Calculated properties

[r2SCAN] Cu5Tl3O4 (C2, #5) (remark: doubtful): conduction-band effective mass = 1.18 m₀
[PBEsol] SnMg2SiN4 (I-4, #82): volume = 12.2 A^3/atom
[SevenNet-0+D3(BJ) (machine-learned potential)] Cu2O (Pn-3m), +2.4% biaxial strain in the (111) plane (remark: without LO-TO splitting): top zone-centre optical mode = 633 cm⁻¹; vs measured: unstrained Cu2O (Pn-3m): highest zone-centre phonon 79 meV (Γ4- (Γ15-) mode)
[PET-OMat-S (machine-learned potential)] InAl3P4 (Amm2, #38), +1.5% uniaxial strain along [100]: volume = 22.3 A^3/atom
[PBEsol] Pd2PtTiSi4 (Pm, #6): volume = 14.7 A^3/atom
[optB88-vdW] Si7C (P-43m, #215), -0.8% biaxial strain in the (111) plane: calculated energy band gap = 0.00 eV
[PBE] PtNi7Si8 (Cm), at 2.5 GPa: unit cell dimension a = 11.33 Å, unit-cell parameter b = 6.711 Å, c-axis lattice parameter = 5.244 Å, density ρ = 6.918 g cm⁻³, mean nearest-neighbour (NN) spacing = 2.295 Å, minimum first-shell distance around Si = 2.265 Å
[LDA] Au5Sb (R32): density ρ = 17.09 g cm⁻³, mean nearest-neighbour (NN) spacing = 2.862 Å, unit cell dimension a = 5.181 Å, c-axis lattice parameter = 13.87 Å, mean distance d_avg of the 12 nearest atoms from the Sb site = 2.947 Å
[PET-OMat-S (machine-learned potential)] SnSiO4 (P2, #3): volume = 14.8 A^3/atom
[PBEsol] GaSc4N5 (R-3m, #166): volume = 10.8 A^3/atom
[PET-MAD-S 1.6 (machine-learned potential)] GaIn6P2As5 (R3m, #160): volume = 26.9 A^3/atom
[PBEsol+D3] Zn2MgS3 (P3m1, #156): conduction-band effective mass = 0.19 m₀
[LDA] SnSe2, sheet: electron affinity χ = 5.56 eV
[PBEsol] Al3Cu2Ni (P4/mmm, #123): ΔH_f = -0.37 eV/atom
[PBE] CSiO4 (P-6m2, #187): conduction-band effective mass = 0.64 m₀
[LDA] Ni3CoSi8 (C2/m, #12), +2% uniaxial strain along [010]: distance from silicon to the furthest atom in its first coordination sphere = 2.680 Å, mean transverse normal strain = -0.560 %
[PBEsol] K2SeO (P63mc, #186), -0.8% uniaxial strain along [0001]: calculated energy band gap = 0.90 eV
[SevenNet-0 (machine-learned potential)] Ga5CdLi6 (P3m1, #156): minimum optical phonon frequency ω_min at the Γ point (imaginary modes negative) = 26.27 cm⁻¹
[PBE] Cr2RuB2 (Cmcm): highest spin moment of any atom = 0.810 μ_B
[PBEsol] GeSi4 (R3m): conduction-band effective mass = 0.27 m₀
[PET-OMat-S+D3(BJ) (machine-learned potential)] 4H-silicon carbide (P63mc, #186), -0.8% biaxial strain in the (0001) plane: total energy per atom referenced to zero strain = 2.536 meV atom⁻¹, mean in-plane normal stress in the tension-positive convention = -5.018 GPa
[r2SCAN] InBi2N3 (P-3m1, #164): bulk modulus B = 148 GPa
[HSE06] Hf4N4SO (Cm, #8): calculated lowest direct bandgap = 4.313 eV
[PBEsol] V2N (divanadium nitride) (R-3m, #166): density ρ = 6.220 g cm⁻³, mean nearest-neighbour (NN) spacing = 1.974 Å, unit cell dimension a = 2.826 Å, c-axis lattice parameter = 13.42 Å, mean distance d_avg of the 3 nearest atoms from the V site = 1.974 Å; vs measured: V2N (P-31m): density 5.99 g/cm³ (specific gravity)